First-principles data

Task: estimate the DFT-r2SCAN result for interstitial H in Ti2TaN3 [P63/mmc].
Answer: binding energy for single-H insertion -1.00 eV, lattice volume expansion due to a single hydrogen interstitial 2.9 Å^3 and change in total magnetic moment of the cell on adding one H atom 0.00 μB

Q: What does DFT-r2SCAN give for a hydrogen interstitial defect in GdMgAlO4 [P21/c, No. 14] (remark: may include the filling of a band)?
A: The binding energy for single-H insertion is -2.18 eV.

Q: What does r2SCAN+rVV10 give for a hydrogen interstitial defect in RuPdAs6 [Pn-3, No. 201]?
A: The binding energy for single-H insertion is -0.68 eV, the lattice volume expansion due to a single hydrogen interstitial is 4.8 Å^3 and the change in total magnetic moment of the cell on adding one H atom is 0.00 μB.

Q: What does DFT-r2SCAN give for interstitial H in MgInAlSiO6 [R3] (remark: may include the filling of a band)?
A: The binding energy for single-H insertion is -2.87 eV.

Task: estimate the DFT-r2SCAN result for interstitial H in GdAlO3 [R-3c].
Answer: binding energy for single-H insertion -3.47 eV, lattice volume expansion due to a single hydrogen interstitial 4.9 Å^3 and change in total magnetic moment of the cell on adding one H atom 1 μB

Q: What does DFT-r2SCAN give for a hydrogen interstitial defect in Cu9Mg2InSn4Te16 [P-4, No. 81]?
A: The binding energy for single-H insertion is -0.93 eV, the lattice volume expansion due to a single hydrogen interstitial is 17.6 Å^3 and the change in total magnetic moment of the cell on adding one H atom is 0.00 μB.

Task: estimate the DFT-r2SCAN result for interstitial H in BaUPt2 [Pmmn].
Answer: binding energy for single-H insertion 0.52 eV, lattice volume expansion due to a single hydrogen interstitial 17.4 Å^3 and change in total magnetic moment of the cell on adding one H atom 0.00 μB

Task: estimate the DFT-r2SCAN result for a hydrogen interstitial defect in C15 TaCo2.
Answer: binding energy for single-H insertion -0.28 eV, lattice volume expansion due to a single hydrogen interstitial 3.3 Å^3, change in total magnetic moment of the cell on adding one H atom 0.57 μB and drop in the cell's total magnetization with one H atom added -0.57 μB

Q: What does DFT-r2SCAN give for a hydrogen interstitial defect in NiP2 (nickel diphosphide) [Pnnm, No. 58] (remark: in a cell of 12 atoms)?
A: The binding energy for single-H insertion is -1.02 eV and the lattice volume expansion due to a single hydrogen interstitial is 6.4 Å^3.

Task: estimate the DFT-r2SCAN result for a hydrogen interstitial defect in Sc4Mg23 [F-43m, No. 216] (remark: in a cell of 27 atoms).
Answer: binding energy for single-H insertion 0.96 eV and lattice volume expansion due to a single hydrogen interstitial 1.6 Å^3

Q: What does DFT-r2SCAN give for a hydrogen interstitial defect in PtAuGaSi [Pmn21, No. 31]?
A: The binding energy for single-H insertion is -0.94 eV, the lattice volume expansion due to a single hydrogen interstitial is 9.7 Å^3 and the change in total magnetic moment of the cell on adding one H atom is 0.00 μB.

Task: estimate the DFT-r2SCAN result for a hydrogen interstitial defect in Ni3Pt2 [P-1, No. 2].
Answer: binding energy for single-H insertion -0.15 eV, lattice volume expansion due to a single hydrogen interstitial 1.4 Å^3, change in total magnetic moment of the cell on adding one H atom -0.68 μB and drop in the cell's total magnetization with one H atom added 0.68 μB